Calculated properties

DFT-r2SCAN predicts that Hf2CoB2 in P4/mbm has a nearest neighbours (B–B) of 1.77 Å, a nearest neighbours (Hf–B) of 2.47 Å and a nearest neighbours (Co–B) of 2.50 Å.

r²SCAN+rVV10 gives TcOCl4 in P21/c a nearest neighbours (Tc–O) of 1.63 Å and a nearest neighbours (Tc–Cl) of 2.26 Å.

DFT-r2SCAN predicts that Y2Ir3AuGa4 in P-4m2 has a nearest neighbours (Ir–Ga) of 2.45 Å, a nearest neighbours (Au–Ga) of 2.53 Å and a nearest neighbours (Y–Ir) of 3.10 Å.

r²SCAN+U predicts that CsAgFeF6 in Pnma has a nearest neighbours (Fe–F) of 1.92 Å, a nearest neighbours (Ag–F) of 2.05 Å and a nearest neighbours (Cs–F) of 3.08 Å.

r²SCAN+rVV10 predicts that BaHf4S8 in R-3m has a nearest neighbours (Hf–S) of 2.54 Å and a nearest neighbours (Ba–S) of 3.09 Å.

DFT-r2SCAN gives Hf2TiNi2Pd2As4 in Pm a nearest neighbours (Ni–As) of 2.35 Å, a nearest neighbours (Pd–As) of 2.49 Å, a nearest neighbours (Ti–As) of 2.55 Å and a nearest neighbours (Hf–As) of 2.73 Å.

DFT-r2SCAN gives Sr2PuHfO6 in C2/m a nearest neighbours (Hf–O) of 2.08 Å, a nearest neighbours (Pu–O) of 2.22 Å and a nearest neighbours (Sr–O) of 2.52 Å.

DFT-r2SCAN predicts that YAg in Pnma has a nearest neighbours (Ag–Ag) of 2.96 Å and a nearest neighbours (Y–Ag) of 3.00 Å.

r²SCAN+rVV10 predicts that BaZnSb2 in Pnma has a nearest neighbours (Zn–Sb) of 2.74 Å, a nearest neighbours (Sb–Sb) of 2.93 Å and a nearest neighbours (Ba–Sb) of 3.53 Å.

r²SCAN+U gives β-Mo8O23 a nearest neighbours (Mo–O) of 1.70 Å.

r²SCAN+rVV10 predicts that Hg2TeSe in P-4m2 has a nearest neighbours (Hg–Se) of 2.69 Å and a nearest neighbours (Hg–Te) of 2.80 Å.

r²SCAN+U predicts that Fe3(O2)4(PO4)2 in C2/m has a nearest neighbours (O–O) of 1.26 Å, a nearest neighbours (P–O) of 1.52 Å and a nearest neighbours (Fe–O) of 1.89 Å.

r²SCAN+rVV10 gives C14H13NO2 in P-1 a nearest neighbours (H–O) of 1.01 Å, a nearest neighbours (H–N) of 1.02 Å, a nearest neighbours (C–H) of 1.08 Å, a nearest neighbours (C–O) of 1.25 Å, a nearest neighbours (C–N) of 1.37 Å and a nearest neighbours (C–C) of 1.38 Å.

DFT-r2SCAN gives SrCu2 in P6/mmm a nearest neighbours (Cu–Cu) of 2.44 Å and a nearest neighbours (Sr–Cu) of 3.24 Å.

DFT-r2SCAN predicts that Nb2PtCu in P4/mmm has a nearest neighbours (Nb–Nb) of 2.77 Å and a nearest neighbours (Pt–Cu) of 2.77 Å.

r²SCAN+rVV10 gives C7H4CoO2S in C2/c a nearest neighbours (H–C) of 1.08 Å, a nearest neighbours (C–O) of 1.26 Å, a nearest neighbours (C–C) of 1.39 Å, a nearest neighbours (C–S) of 1.77 Å and a nearest neighbours (Co–O) of 1.97 Å.

DFT-r2SCAN gives Pd2RhSb in P4/mmm a nearest neighbours (Pd–Pd) of 2.78 Å and a nearest neighbours (Rh–Sb) of 2.78 Å.

DFT-r2SCAN gives K2DyHoO4 in P2/m a nearest neighbours (Ho–O) of 2.29 Å, a nearest neighbours (Dy–O) of 2.30 Å and a nearest neighbours (K–O) of 2.78 Å.

r²SCAN+U gives CaLaFeVO6 in P1 a nearest neighbours (V–O) of 1.86 Å, a nearest neighbours (Fe–O) of 1.96 Å, a nearest neighbours (Ca–O) of 2.38 Å and a nearest neighbours (La–O) of 2.41 Å.

DFT-r2SCAN gives Rh4Zn5Ge in C2/m a nearest neighbours (Rh–Ge) of 2.50 Å, a nearest neighbours (Rh–Zn) of 2.53 Å and a nearest neighbours (Zn–Ge) of 2.62 Å.

DFT-r2SCAN predicts that omega-FeCu2Al7 has a nearest neighbours (Fe–Al) of 2.42 Å and a nearest neighbours (Cu–Al) of 2.51 Å.

DFT-r2SCAN predicts that GeS in Fddd has a nearest neighbours (Ge–S) of 2.44 Å.

DFT-r2SCAN predicts that Sr2Ag12Al5 in R-3m has a nearest neighbours (Al–Al) of 2.66 Å, a nearest neighbours (Ag–Al) of 2.68 Å and a nearest neighbours (Sr–Ag) of 3.36 Å.

DFT-r2SCAN predicts that YHf2Ga4 in I4/mmm has a nearest neighbours (Ga–Ga) of 2.63 Å, a nearest neighbours (Hf–Ga) of 2.87 Å and a nearest neighbours (Y–Ga) of 2.96 Å.

DFT-r2SCAN predicts that Ra2YbNbO6 in Fm-3m has a nearest neighbours (Nb–O) of 2.01 Å, a nearest neighbours (Yb–O) of 2.23 Å and a nearest neighbours (Ra–O) of 3.00 Å.

DFT-r2SCAN predicts that YScPdAu in F-43m has a nearest neighbours (Sc–Pd) of 2.99 Å, a nearest neighbours (Y–Au) of 2.99 Å and a nearest neighbours (Y–Pd) of 2.99 Å.

DFT-r2SCAN gives Rh2PdSn4 in R-3m a nearest neighbours (Rh–Sn) of 2.63 Å and a nearest neighbours (Pd–Sn) of 2.78 Å.

r²SCAN+rVV10 gives C10H22Cl2CuN2 in C2 a nearest neighbours (H–C) of 1.09 Å, a nearest neighbours (N–C) of 1.47 Å, a nearest neighbours (N–Cu) of 2.06 Å and a nearest neighbours (Cu–Cl) of 2.26 Å.

DFT-r2SCAN gives Na6HgF12 in R-3 a nearest neighbours (Hg–F) of 2.08 Å and a nearest neighbours (Na–F) of 2.24 Å.

DFT-r2SCAN predicts that Zr3Pd2Al in P4/mmm has a nearest neighbours (Zr–Pd) of 2.90 Å and a nearest neighbours (Zr–Al) of 2.98 Å.

r²SCAN+rVV10 gives Na2SrBr2Cl2 in C2/m a nearest neighbours (Na–Cl) of 2.74 Å, a nearest neighbours (Na–Br) of 2.82 Å and a nearest neighbours (Sr–Cl) of 2.93 Å.

DFT-r2SCAN gives Ti7In3 in C2/m a nearest neighbours (Ti–Ti) of 2.82 Å and a nearest neighbours (Ti–In) of 2.88 Å.